First-principles data

Crystal  System  Method  Remark  BDE(0 K) [eV]
gas-phase dissociation SiMe2(iPr) → SiMe2 + iPr  -  CCSD(T)//ωB97X-D3(BJ)  not checked against measurements  2.36
reaction SiHF2(g) → SiF2(g) + H(g)  -  B2GP-PLYP-D3(BJ)//ωB97X-D3(BJ)  not checked against measurements  1.75
the gas-phase dissociation C2H → C2 + H  parent molecule: ethynyl radical  PBE0-D3(BJ)//ωB97X-D3(BJ)  not checked against measurements  4.95
reaction HfCl2Br(g) → HfClBr(g) + Cl(g)  -  r²SCAN-D4//ωB97X-D3(BJ)  not checked against measurements  5.41